amorphous MoO3 slab with a surface OH density of 4.1 per nm², modeling the native oxide on molybdenum, reaction [C4H9O3P]H* + MoO2Cl2 → [C4H9O3P]MoO2Cl* + HCl at a full inhibitor layer of butylphosphonic acid (bound by BuPO3H2 + OH* → PC4H10O3* + H2O; 3.4 per nm²), supercell area 1.46 nm², p_gas = 10 Pa
functional: transition-state theory on r2SCAN+rVV10
remark: not checked against measurements; from a constrained structure, not a true saddle; one patch of a glass that a learned potential made; with estimated vibrations
Arrhenius activation energy of the reaction from the adsorbed state (400 °C): 0.55 eV
log10 of the prefactor of the reaction from the adsorbed state in s⁻¹ (400 °C): 13.2
log10 of the rate constant of the reaction from the adsorbed state in s⁻¹ (400 °C): 9.1
log10 of the reaction probability per collision (400 °C): -4.0